compound	case	method	remark	perpendicular distance d of the centre of mass from the sheet's central plane [angstrom]	lateral distance of the center of mass from the defect center [angstrom]	Bader charge of the molecule [e]	shortest H(molecule)–C(sheet) distance [angstrom]	longest C-H bond length in the molecule [angstrom]	maximum displacement d_max of any atom in the sheet [angstrom]
one CH₄ molecule on free-standing graphene with a six-atom pore (one ring)	noncovalently adsorbed	r2SCAN+rVV10	the molecule can also react with the sheet	2.33	0.00	-0.01	3.17	1.091	0.01